Within GGA-PBEsol, AuNaCs3I2Cl (Pm) (remark: doubtful) is found to have a m_e* of 0.64 mₑ.
In4P2AsSb (P-42m) was studied in TASK, where its m_e* equals 0.06 mₑ.
Within optPBE-vdW, Cu2SrSe2 (I4/mmm) is found to have a m_e* of 0.11 mₑ.
Sn2HfGeO8 (Imm2) was studied in BEEF-vdW, where its m_e* equals 0.25 mₑ.
ZnAsSe2S (P-1) was studied in r2SCAN+D4 (remark: doubtful), where its m_e* equals 0.20 mₑ.
Cd2Mg2CsAs3 (P4mm) was studied in r²SCAN (remark: doubtful: two programs disagree under PBEsol), where its m_e* equals 0.28 mₑ.
Within HISS, SnZnAg2STe3 (Cm) is found to have a m_e* of 0.12 mₑ.
AgScSe2 (P2/m) was studied in r²SCAN, where its m_e* equals 0.76 mₑ.
RbGaAsH (P3m1) was studied in HSE, where its m_e* equals 0.11 mₑ.
NaTaF6 (Fm-3m) was studied in LDA (remark: doubtful), where its m_e* equals 6.02 mₑ.
ZnTa2O6 (zinc tantalate) (C2/m) was studied in GGA-PBEsol, where its m_e* equals 0.89 mₑ.
NaSbTe2 (R3m) was studied in r²SCAN, where its m_e* equals 0.16 mₑ.
Within LDA, CaGeTe2 (R-3m) (remark: doubtful) is found to have a m_e* of 0.21 mₑ.
ZnHgS2 (P3m1) was studied in GGA-PBEsol, where its m_e* equals 0.06 mₑ.
Al2Ga2TiO8 (C2/m) was studied in r2SCAN+rVV10 (remark: doubtful), where its m_e* equals 2.10 mₑ.
Ge3H12GaN (R3m) was studied in PBEsol+D3(BJ) (remark: doubtful), where its m_e* equals 0.46 mₑ.
Within r²SCAN, Sr2AgCuAs2 (P-6m2) (remark: doubtful: the gap is so narrow that the bands may be inverted) is found to have a m_e* of 0.04 mₑ.
BaSrNBr (R3m) was studied in LAK, where its m_e* equals 0.70 mₑ.
Within GGA-PBEsol, PdNaCsH2 (I4mm) is found to have a m_e* of 0.32 mₑ.
Within AM05, PbSiS4 (I-4) is found to have a m_e* of 0.69 mₑ.
Within r²SCAN, Ag2SrS2 (I4/mmm) is found to have a m_e* of 0.19 mₑ.
Within GGA-PBEsol, BiNa2LiCl6 (R3) (remark: doubtful) is found to have a m_e* of 1.82 mₑ.
AuRaSF (P4/nmm) was studied in GGA-PBEsol, where its m_e* equals 0.18 mₑ.
TlYSe2 (P63/mmc) was studied in optB88-vdW, where its m_e* equals 0.40 mₑ.
Si2TeS3 (C2) was studied in GLLB-SC, where its m_e* equals 0.52 mₑ.
La3Rb3S3Te2Se (Cm) was studied in BEEF-vdW (remark: doubtful), where its m_e* equals 0.96 mₑ.
SnAl2S (I-42d) was studied in GGA-PBEsol, where its m_e* equals 0.30 mₑ.
Within BEEF-vdW, HgMgSeTe (R3m) (remark: doubtful: the gap is so narrow that the bands may be inverted) is found to have a m_e* of 0.04 mₑ.
VMg2N3 (C2/c) was studied in GGA-PBEsol, where its m_e* equals 0.96 mₑ.
BiTeF (P3m1) was studied in LDA (remark: doubtful), where its m_e* equals 0.22 mₑ.
YKTe2 (P-3m1) was studied in r²SCAN, where its m_e* equals 0.60 mₑ.
Within GGA-PBEsol, Al4PAs2Sb (Pmm2) is found to have a m_e* of 0.26 mₑ.